Calculated properties

crystal; symmetry; method; static dielectric constant κ
ordered Ba0.5Sr0.5F2; I4_1/amd; r2SCAN; 7.3